Ca₃Ta₄N₈ (space group R3̄m)
functional: r2SCAN, from the optical spectrum
Drude plasma frequency: 3.74 eV

K₂Cd₁₇ (space group R3̄m), wavelength: 633, thickness: 10
functional: PBEsol, from the optical spectrum
Drude plasma frequency: 4.51 eV

Pr₂SnSb₄ (space group Immm)
functional: r2SCAN, from the optical spectrum
Drude plasma frequency: 4.12 eV

Ti9Ge2N8 (space group P-3m1)
functional: r2SCAN, from the optical spectrum
Drude plasma frequency: 3.48 eV

Li₄Bi₃ (space group Pmmm)
functional: r2SCAN, from the optical spectrum
Drude plasma frequency: 6.05 eV

BiGa₂O₄ (space group I4₁/amd)
functional: r2SCAN, from the optical spectrum
Drude plasma frequency: 3.08 eV

Li₂BaMg₄ (space group I4/mmm)
functional: r2SCAN, from the optical spectrum
Drude plasma frequency: 4.11 eV

NaSc₂HfO₂N₂ (space group R3̄m)
functional: r2SCAN+rVV10, from the optical spectrum
Drude plasma frequency: 3.79 eV